BaSrBi4O12 in C2/m, -1.6% isotropic strain within the (001) plane; PBEsol (remark: doubtful); hole effective mass (harmonic mean over directions): 3.928 mₑ
AgH4WNTe4 in I-4; r2SCAN+D3(BJ); hole effective mass (harmonic mean over directions): 0.657 mₑ; median optical transition energy: 2.410 eV
V2O5 in Pbam, using the Ta2O5 cell parameters; GLLB-SC (remark: doubtful); hole effective mass (harmonic mean over directions): 6.705 mₑ
C4H12Br4FeAs in F-43m; rVV10; hole effective mass (harmonic mean over directions): 1.052 mₑ; largest local magnetic moment (spin contribution): 3.674 Bohr magnetons
CdPb4Se5 in I4/mmm, -1% biaxial strain in the (110) plane; r2SCAN; hole effective mass (harmonic mean over directions): 0.248 mₑ; E_strain: 2.351 meV per atom; average in-plane normal stress (+ tensile, − compressive): -1.373 GPa
NiTiO3 in R32, R32 order with 88% unlike pairs; PBEsol (remark: not the ground state; doubtful); hole effective mass (harmonic mean over directions): 3.931 mₑ
In2Ge2O7 in Fd-3m, -1.5% isotropic strain within the (111) plane; PBEsol; hole effective mass (harmonic mean over directions): 1.822 mₑ; E_strain: 4.696 meV per atom; average in-plane normal stress (+ tensile, − compressive): -4.595 GPa
HfRuCl6 in P-31m; rev-vdW-DF2 (remark: doubtful); hole effective mass (harmonic mean over directions): 7.876 mₑ
K4RuO4 in C2/m; r2SCAN (remark: doubtful); hole effective mass (harmonic mean over directions): 7.885 mₑ
TiSiO4 in Cmmm; MGGAC; hole effective mass (harmonic mean over directions): 1.705 mₑ
LaBi2O4Cl in P4/mmm; PBEsol+D3(BJ)-ATM (remark: doubtful); hole effective mass (harmonic mean over directions): 0.952 mₑ
Cd4SnSe5 in I-4, on the lattice of Cd4ZnSe5; r2SCAN; hole effective mass (harmonic mean over directions): 3.459 mₑ
Cs2Na2HfS4 in C222; r2SCAN; hole effective mass (harmonic mean over directions): 1.832 mₑ
InBiS in C2/m; r2SCAN+D3(BJ) (remark: doubtful); hole effective mass (harmonic mean over directions): 0.219 mₑ
C2H4P4 in Cc, at 3 gigapascals; r2SCAN+D3(BJ)-ATM; hole effective mass (harmonic mean over directions): 1.140 mₑ
Ga7AlSe5S3 in P3m1; rev-vdW-DF2; hole effective mass (harmonic mean over directions): 0.301 mₑ
Ga2Si4O11 in P-1, using the Al2Si4O11 cell parameters; HSE06+D3 (remark: doubtful); hole effective mass (harmonic mean over directions): 4.486 mₑ
Pb2SnSiP4 in I-4; PBEsol (remark: doubtful: the gap is so narrow that the bands may be inverted); hole effective mass (harmonic mean over directions): 0.527 mₑ
Ba3WO6 in Fm-3m; PBEsol (remark: doubtful); hole effective mass (harmonic mean over directions): 1.023 mₑ
orthorhombic Ta3N5, (100) in-plane biaxial strain of +1%, no out-of-plane cell relaxation; r2SCAN (remark: doubtful); hole effective mass (harmonic mean over directions): 0.554 mₑ
C3H12AlN in R3m; r2SCAN+D3(BJ) (remark: doubtful); hole effective mass (harmonic mean over directions): 3.502 mₑ
C2F6Zn in P21/c, at 2 gigapascals; rVV10 (remark: doubtful); hole effective mass (harmonic mean over directions): 3.310 mₑ
W3CrO12 in Cm, at 20 gigapascals; PBEsol (remark: doubtful); hole effective mass (harmonic mean over directions): 1.554 mₑ
C16H2Br2F10N4 in P-1; vdW-DF2 (remark: doubtful); hole effective mass (harmonic mean over directions): 2.883 mₑ
Li2CaPbCl6 in R3, -3% [0001] uniaxial strain; r2SCAN-L (remark: doubtful); hole effective mass (harmonic mean over directions): 2.854 mₑ
HfSnO4 in Pnc2; PBEsol (remark: doubtful); hole effective mass (harmonic mean over directions): 2.366 mₑ
C2N2S2Se in Pnma, at 1 GPa; LDA; hole effective mass (harmonic mean over directions): 2.018 mₑ
HfH2Se2 in C2/m; rev-vdW-DF2; hole effective mass (harmonic mean over directions): 0.263 mₑ; polycrystalline shear modulus in the Voigt-Reuss-Hill approximation: 11.35 GPa; E_VRH: 27.48 GPa; Poisson's ratio (Hill): 0.211
Sr2SiGeH12 in R-3m; SOGGA (remark: doubtful); hole effective mass (harmonic mean over directions): 0.603 mₑ
MgIn2S4 in R-3m; r2SCAN+D3(BJ); hole effective mass (harmonic mean over directions): 1.000 mₑ; polycrystalline shear modulus in the Voigt-Reuss-Hill approximation: 18.19 GPa; E_VRH: 47.23 GPa; elastic stiffness c11: 89.06 GPa; elastic stiffness c12: 37.87 GPa
LaAlF6 in Fm-3m, +2% [110] uniaxial strain; PBEsol (remark: doubtful); hole effective mass (harmonic mean over directions): 5.514 mₑ
C14H18Ag2Cl4N2 in C2/m; rVV10 (remark: doubtful); hole effective mass (harmonic mean over directions): 2.644 mₑ